With r²SCAN, we obtain for Cs2ZnCl3F2 (Amm2) (+0.5% uniaxial strain along [010]) a longest center-to-vertex distance in the Zn coordination polyhedron of 2.392 Å.

With r²SCAN50, we obtain for Fr8ZrSnTe8 (Amm2) a calculated E_g^dir of 4.370 eV.

With HSE06, we obtain for Mn2IrRu2PtAl2 (P-4m2) a V/N of 13.8 A^3/atom.

With optB86b-vdW, we obtain for C22H2F10O2S3 (P-1) (remark: doubtful: it includes the strain energy of another functional's geometry) a formation energy of -0.47 eV per atom.

With LDA, we obtain for VPt2S3Se3 (Cm) a magnetic moment per atom of 0.09 μB/atom.

Calculations on TaTiRu3Co3 (P-4m2) with GGA-PBEsol yield a DOS near E_F (about ±0.2 eV) of 1.206 states/eV per atom.

With GGA-PBEsol, we obtain for AgMnTe2 (R3m) (remark: not the ground state; doubtful) a spin polarisation in the vicinity of the Fermi level of 35.93 %, a magneto-crystalline anisotropy energy per atom (positive values indicate an easy axis) of 0.093 meV atom⁻¹ and a MAE density (easy axis if positive) of 0.586 MJ/m³.

Calculations on PbCrF6 (I4/m) with r²SCAN (remark: doubtful) yield a formation energy of -2.68 eV per atom.

Calculations on Pb4CdTe5 (Immm) with HSE06 yield a D_calc of 7.886 g/cm3, a nearest-neighbor distance averaged over all atoms of 3.157 Å, a unit-cell parameter a of 4.537 Å, a b of 6.473 Å, a length of lattice vector c of 22.64 Å and a mean Te-site bond distance (CN = 6) of 3.217 Å.

With HSE06, we obtain for CsAg2CdF5 (Immm) a strong-absorption onset (α = 10 μm⁻¹) of 6.019 eV, a reflectance R at λ = 589 nm of 5.372 %, a n at 589 nm of 1.603, an extinction coefficient at 589 nm of 0.000, a n at 193 nm of 1.800 and an extinction coefficient at 193 nm of 0.229.

With r²SCAN, we obtain for Sc2OsNi (P4/mmm) an average Fermi velocity of 4.943 10⁵ m/s.

Calculations on 1T-niobium disulfide with optPBE-vdW yield a V/N of 20.1 A^3/atom.